First-principles data

hexagonal La2O3 [P-3m1], Mn on La's site, charge -1, spin 5/2, about C3v symmetry, nucleus: La with 7 O at 2.37 to 2.82 Å, 3.91 Å from the atom with the most spin, mean of 6 alike by DD-PBE0 on HSE06 geometries (remark: hardly checked against measurements for such a metal; the isotropic part lacks core polarization) -> ¹³⁹La isotropic hyperfine coupling constant 0.41 MHz, b(¹³⁹La) (A∥ = a_iso + 2b) 0.14 MHz